[r²SCAN+D3(BJ)] Zr3S2Se4 (space group P-3m1, #164), -1% biaxial strain in the (0001) plane: lowest zone-center optical phonon frequency (negative if imaginary) = 21.69 cm⁻¹
[PET-OMAD-S (machine-learned potential)] Ag2TlBSe4 (space group I-4): lowest zone-center optical phonon frequency (negative if imaginary) = 29.74 cm⁻¹